Computed values

Crystal & Symmetry & System & Functional & Remark & Result \\
\hline
a-InGaZnO (In:Ga:Zn = 1:3:2) & - & O atom (bonded to 2 Ga and 1 Zn; 2.61 Å from the defect) at interstitial H (charge -1; as H on metal; nearest metals Ga at 1.8 Å, In at 2.1 Å, Ga at 2.5 Å, Zn at 2.6 Å and Ga at 2.6 Å) & HSE06 on r²SCAN geometries & such values missed their lab check; a learned potential made the glass; usually not the lowest form at this charge & electric quadrupole coupling constant C_Q of the O-17 nucleus 6.07 MHz \\
an extra Cl atom in amorphous W2C & - & in one cell, at the highest saddle of the easiest endless path, with nearby atoms W 2.38, W 2.39, W 2.41, W 2.43, C 2.55, C 2.55, C 2.60, W 2.82 Å away, without zero-point energy & RPBE on rescaled r²SCAN geometries & not checked against measurements; for H in metallic glasses such barriers are mostly above the measured ones; a learned potential made the glass & per-atom permeation barrier relative to gaseous Cl$_2$ 5.14 eV \\
InAlP$_2$ (space group P-4m2) in which C replaces 6.25% of the In atoms (6.8×10²⁰ cm⁻³) & - & ordered alloy, periodic array of neutral dopants, at the undoped r2SCAN lattice, site symmetry m, no spin-orbit coupling & r2SCAN meta-GGA & not checked against measurements; another form is close in energy, and other methods may prefer it & Γ→Z conduction valley energy at fraction 0.21 relative to the conduction band edge (undoped host) 0.134 eV; E$_c$(R) − E$_{CBM}$ in the undoped host 0.267 eV; change on doping in the energy of the conduction valley at R relative to the band edge -0.321 eV \\
Si(110) with adsorbed H covering the rest of the surface & - & band of the umbrella of SiH3 bonded to Si (one mode per cell) at the reacting site after the step SiH3CH3(g) → SiH3* + CH3* (at two bonded surface atoms (bare Si and bare Si)), 1.3 nm² cell & DFT (PBEsol) & not checked against measurements; the product may have lower forms & IR intensity per cell from the dynamic dipole normal to the surface 73 km/mol \\
substitutional indium (In_Hf) near the interface in an amorphous HfO$_2$-on-InGaZnO$_4$ stack, both layers amorphous & - & 2.1 Å into the amorphous HfO2 from interface 1, at a site bonded to 7 O & HISS & one site in one model; shallow levels aren't counted & thermodynamically stable charge state with E$_F$ at the valence band maximum of amorphous InGaZnO$_4$ 1 e; stable charge state with the Fermi level at the conduction band minimum of a-InGaZnO$_4$ -1 e \\
HfZrO$_4$ & Pc, #7 & hydrogen–aluminum defect pair ($\mathrm{H_{i}}$–$\mathrm{Al_{Hf}}$), polar orthorhombic phase, Hf and Zr in alternate (001) planes, charge +1, spin 1/2, about C1 symmetry, nucleus: H with 1 O at 0.98 Å and 1 Zr at 2.45 Å, part of the defect, 3.08 Å from the atom with the most spin & PBEsol on HSE06 geometries & a lower, rearranged state exists & ¹H isotropic hyperfine coupling constant 0.15 MHz; ¹H dipolar hyperfine coupling T (A∥ = a$_{iso}$ + 2T) 5.17 MHz; spin density integrated over the atom's Voronoi cell 0.006 electrons \\
SiH3N(CH3)2 adsorbed on Si-terminated IrSi(011) (axes b < a < c) precovered with 2.5 CH2CHCH2 per nm² & - & 1.57 nm² cell & rev-vdW-DF2 & this method missed its lab check on clean surfaces; the layer rearranges into a higher form than its reference, and a lower one may exist; it may split as it lands; a pose with a barely broken bond is lower; an adsorbed state may be short-lived & shift in adsorption energy vs. the clean surface (positive if weaker) 1.08 eV \\
rhenium-doped R3m InGaZnO$_4$ with a dopant concentration of 1.4×10²¹ cm⁻³ (11.1% of the zinc sites) & - & crystal with Ga and Zn in separate layers, periodic array of neutral dopants, at the undoped r2SCAN lattice, site symmetry 1, no spin-orbit coupling & TASK on r²SCAN geometries & not checked against measurements; another form is close in energy, and other methods may prefer it & calculated Ē(second-lowest majority-spin Re d gap level) − E$_{VBM}$ 1.27 eV; calculated bottom of the second-lowest majority-spin Re d level in the gap (above the valence band edge) 1.26 eV; calculated top of the second-lowest majority-spin Re d level in the gap (above the valence band edge) 1.29 eV; filling of the second-lowest majority-spin Re d level in the gap 100 %; share on Re of the second-lowest majority-spin Re d level in the gap 65 % \\
TiC & Fm-3m & La migration by the vacancy mechanism, on Ti's site, paired with a vacancy of Ti & optB86b-vdW on r²SCAN geometries & not checked against measurements & binding energy of the solute–vacancy pair (positive values mean binding) 3.43 eV \\
ScAl$_7$N$_8$ & Cm, #8 & lithium at the aluminum position, an ordered alloy, on the 2a site with 4 N neighbours at a mean 1.91 Å, in the growth that favours it most, with chemical potentials relative to the elements of -0.56 eV for Li and -2.23 eV for Al & r²SCAN with HSE06 band edges & the host itself is unstable; the chemical potentials are unsure; not checked against measurements & formation energy (charge +2, Fermi level at VBM) 2.95 eV; formation energy (charge +1, Fermi level at VBM) 3.48 eV \\
h-BN & P63/mmc & B on N's site next to N on B's site, at the measured lattice, charge -1, spin 1/2, about C1 symmetry, nucleus: B with 3 N at 1.46 to 1.49 Å, 4.88 Å from the atom with the most spin & HSE06 hybrid DFT & this charge is never the stable one & C$_Q$(¹¹B) 3.04 MHz; EFG asymmetry parameter η 0.16; spin density integrated over the atom's Voronoi cell 0.030 electrons; site-projected net spin of s character (PAW sphere) 0.001 electrons; N$_p$↑ − N$_p$↓ in the atom's PAW sphere 0.017 electrons \\
α-Al$_2$O$_3$ & R$\bar{3}$c, #167 & palladium at the aluminum position, charge -1, spin 1, about C3 symmetry, nucleus: Al with 6 O at 1.81 to 1.99 Å, 3.56 Å from the atom with the most spin, mean of 3 alike & r²SCAN on HSE06 geometries & the isotropic part lacks core polarization & ²⁷Al isotropic hyperfine coupling constant 1.19 MHz; axial part b of the aluminum-27 hyperfine interaction (A∥ = A$_{iso}$ + 2b) 0.49 MHz \\
fluorinated monoclinic ZrO2(-111), with 18.0 F per nm² & - & etch step HCl(g) → Cl (on 1 Zr) + H (on 1 O), with the surface's Zr-F, Zr-F and Zr-F formed, and F-Zr, Zr-F and Zr-F parted (HCl splitting its H-Cl bond, starting over Zr and O), 1.33 nm² cell & r²SCAN+rVV10 & the saddle covers only a later part of the step; the surface is metastable, as it has a lower form & dipole change Δμ per cell along the outward surface normal (TS minus starting surface) -0.18 e Å \\
amorphous Ga-Zn oxide (Ga:Zn = 2:1) & - & Ga atom (neighbours O at 1.81, 1.83, 1.89 and 1.92 Å; nearest metal Ga at 2.72 Å; 3.09 Å from the defect) at interstitial H (charge +1; as a hydroxyl; nearest metals Zn at 2.3 Å, Ga at 2.4 Å, Zn at 2.8 Å, Ga at 3.0 Å and Ga at 3.1 Å) & HSE06 on r²SCAN geometries & such values missed their lab check; a learned potential made the glass & ⁷¹Ga quadrupole coupling C_Q (eQV_zz/h) -25.2 MHz; EFG asymmetry parameter η 0.65 \\
amorphous indium-gallium oxide (1:2 In:Ga) & - & O atom (bonded to 4 Ga; 2.47 Å from the defect) at an O vacancy with one H 3.6 Å away (charge -1; as H on metal; the missing O was bonded to 1 In and 2 Ga; the metals nearest to the vacant site are In at 1.5 Å, Ga at 1.7 Å, In at 2.5 Å, Ga at 3.0 Å and Ga at 3.3 Å) & r2SCAN meta-GGA & such values missed their lab check; a learned potential made the glass; metals trap two of the electrons, and in HSE06 such forms are almost never as stable as charge +1 & electric quadrupole coupling constant C_Q of the O-17 nucleus -3.47 MHz; EFG asymmetry parameter η 0.46 \\
O interstitial defect in the vicinity of the monoclinic HfO$_2$(001)/a-SiO$_2$ interface & - & 2.1 Å into the monoclinic HfO2 from interface 1, bonded to 1 O at charge +2, bonded to 1 Hf + 2 Si at charge -2 & r2SCAN meta-GGA & one site in one model; includes a wider rearrangement of the stack; the defect moves or rebonds away from this site; not converged with the cell's size; the same calculation in HSE06 missed its lab check & CTL (0/-2) relative to the m-HfO$_2$ VBM 1.51 eV \\
step CH$_3$CH$_2$I* → C$_2$H$_5$* + I* on p-cymene-precovered Ru(0001) (0.6 p-cymene/nm²) & - & 1.59 nm² cell, cymene: p-cymene & rev-vdW-DF2 & - & r(C···I) of the scissile bond in the transition structure 2.63 angstrom; abs(ν$_{imag}$) at the TS, rigid slab 275 cm^-1; net adsorbate charge at the transition state from Bader analysis -0.13 e; zero-point vibrational energy correction to the forward reaction barrier -0.09 eV \\
a-InGaZnO (In:Ga:Zn = 2:1:1) & - & In atom (bonded to 5 O; 3.53 Å from the defect) at an O vacancy (charge +2; the missing O was bonded to 3 In and 1 Zn; nearest metals In at 2.2 Å, In at 2.4 Å, In at 2.4 Å, Zn at 2.9 Å and Ga at 3.5 Å) & LAK on r²SCAN geometries & such values missed their lab check, which had only other elements; a learned potential made the glass; includes a lasting rearrangement of the glass & ¹¹⁵In quadrupolar coupling constant C_Q 160 MHz \\
amorphous indium-gallium oxide (2:1 In:Ga) & - & O atom (bonded to 2 In and 1 Ga; to 3 In and 1 Ga without the defect; 3.68 Å from the defect) at an O vacancy holding two H (charge +2; as one H on metal and a hydroxyl; the missing O was bonded to 2 In and 1 Ga; nearest metals Ga at 1.9 Å, In at 2.2 Å, In at 2.2 Å, In at 3.4 Å and In at 3.7 Å) & r2SCAN meta-GGA & such values missed their lab check; a learned potential made the glass & electric quadrupole coupling constant C_Q of the O-17 nucleus 4.28 MHz; EFG asymmetry parameter η 0.53 \\
NO on C$_6$H$_6$/Mo(110) at a precoverage of 1.7 C$_6$H$_6$/nm² & - & 1.75 nm² cell & optB88-vdW//rev-vdW-DF2 & the same calculation in rev-vdW-DF2 missed its lab check on clean surfaces; the clean surface's cell may differ in width & shift in adsorption energy vs. the clean surface (positive if weaker) -0.14 eV \\
surface Ni(CO)$_4$ splitting into Ni(CO)$_3$ and CO, all adsorbed, on Ni/Si-terminated NiSi(111) precovered with 6.9 CO per nm² & - & 1.16 nm² cell & RPBE//rev-vdW-DF2 & the surface itself rearranges; the layer rearranges into a higher form than its reference, and a lower one may exist; it binds differently on the clean surface; the clean surface's value is doubtful & transition-state energy relative to that on the clean surface, both referenced to the gas phase 1.28 eV \\
HCO on CO/Rh(211) at a precoverage of 9.4 CO/nm² & - & 1.07 nm² cell & RPBE//rev-vdW-DF2 & the same calculation in rev-vdW-DF2 missed its lab check on clean surfaces & energy of formation from CH$_4$(g), H$_2$O(g) and H$_2$(g) 2.80 eV; shift in adsorption energy vs. the clean surface (positive if weaker) 0.91 eV \\
HfO$_2$ & Pca2$_1$, #29 & titanium at the hafnium position, charge -1, spin 1/2, about C1 symmetry, nucleus: O with 2 Hf at 2.02 to 2.10 Å and 1 Ti at 2.10 Å, 2.1 Å from the atom with the most spin & r²SCAN on HSE06 geometries & the electron may be partly the host's own & quadrupolar coupling constant χ of oxygen-17 1.41 MHz; spin density integrated over the atom's Voronoi cell 0.007 electrons \\
C & Fd$\bar{3}$m, #227 & vacancy–vacancy defect pair ($\mathrm{V_{C}}$–$\mathrm{V_{C}}$), net spin 2 μB at charge 0 and 1 μB at charge -1 & r2SCAN meta-GGA & the spin is unsure; may be a broken-symmetry spin state; this method missed its lab check & (0/-) thermodynamic transition level above the valence band edge 1.82 eV; (0/-) thermodynamic transition level below the conduction band edge 2.54 eV \\
non-crystalline Ga$_2$O$_3$ & - & O atom (of those within 4 Å) whose 1s level changes most at an O vacancy (charge 0) & LAK with a full core hole on r²SCAN geometries & such values missed their lab check; a learned potential made the glass; some sites include a lasting rearrangement of the glass & avg. O K-edge XAS ΔE$_{onset}$ (33 sites, ref. same atom without defect) -0.36 eV; lowest value over 33 sites of the oxygen K-edge X-ray absorption onset shift, referenced to the same atom without the defect -1.17 eV; displacement of the oxygen K-edge absorption threshold energy from the same atom's defect-free value, maximum over 33 sites 0.64 eV; 1σ scatter of the energy shift of the O K-edge XAS onset over 33 sites 0.42 eV; O K-edge XANES onset-energy shift relative to the defect-free host at the same atom, averaged over the 28 sites coordinated by 3 Ga -0.31 eV \\
NbSi2 & P6222 & Li migration by the vacancy mechanism, on Si's site, paired with a vacancy of Si, rich limits set by the pure elements or spontaneous vacancies, ignoring other compounds & PBEsol on r²SCAN geometries & the same calculation in r2SCAN missed its lab check; diffusion in real samples may be far faster & Q with thermal equilibrium vacancies (Nb-rich limit) 2.54 eV; Q with thermal equilibrium vacancies (Si-rich limit) 3.53 eV \\
single Zn adatom at an A step (with a square microfacet) of Re(0001) & - & - & transition-state theory on PBEsol with r²SCAN+rVV10's prefactor & the same calculation in r2SCAN+rVV10 missed its lab check on barriers; the prefactor is assumed, and may be tenfold off & single-path rate of adatom descent at the step via atomic exchange at 25 °C 0.0039 s⁻¹; single-path rate of adatom descent at the step via atomic exchange at 100 °C 3.5 s⁻¹; single-path rate of adatom descent at the step via atomic exchange at 250 °C 8300 s⁻¹; single-path rate of adatom descent at the step via atomic exchange at 400 °C 610000 s⁻¹ \\
OsAl & Pm$\bar{3}$m, #221 & random substitution of aluminum by osmium, 6.1 per 100 lattice sites, or 12% of the Al sites, begun with parallel moments & DFT (PBEsol) & relaxed without spin & minimum Al–Al nearest-neighbor distance 2.87 angstrom; minimum interatomic distance r$_{min}$ for Al-Os pairs 2.51 angstrom; minimum Os–Os nearest-neighbor distance 2.47 angstrom \\
amorphous indium-zinc oxide (2:1 In:Zn) & - & In atom (bonded to 6 O; 2.88 Å from the defect) at interstitial H (charge +1; as a hydroxyl; nearest metals Zn at 2.4 Å, In at 2.6 Å, Zn at 2.8 Å, In at 2.9 Å and In at 2.9 Å) & LAK on r²SCAN geometries & such values missed their lab check, which had only other elements; a learned potential made the glass & ¹¹⁵In quadrupolar coupling constant C_Q 313 MHz \\
a-InGaZnO (In:Ga:Zn = 3:1:1) & - & Ga atom (bonded to 5 O at 1.87 to 2.08 Å), defect-free, quenched sample 8 & r2SCAN meta-GGA & such values missed their lab check; a learned potential made the glass & ⁷¹Ga quadrupole coupling C_Q (eQV_zz/h) 11.2 MHz; EFG asymmetry parameter η 0.41 \\
diffusion of the pair of substitutional Si and a vacancy on Ta sites along the (11-21) twin boundary in WC-type TaN & - & - & r2SCAN meta-GGA & not checked against measurements & migration energy along [1$\bar{1}$00] 3.06 eV; migration energy along [11$\bar{2}$$\bar{6}$] 3.06 eV \\
the reaction CH3Cl* → CH3* + Cl* on Hf/N-terminated HfN(100) & - & - & optB88-vdW//rev-vdW-DF2 & not checked against measurements & reaction energy for separately adsorbed reactants and products -2.95 eV \\